Calculated properties

According to PBEsol, a La-on-Sr substitution (La_Sr) in SrHfC3N6 (#146) (1 out of 4) has a net spin moment of the cell of 0.998 μB and a largest spin moment on one atom of 0.128 μB.
According to HSE06, a N-on-C substitution (N_C) (next to 2 Mn and 4 Nb) in NbMnC (#30) (1 out of 8) has a net spin moment of the cell of 21.46 μB and a largest spin moment on one atom of 3.118 μB.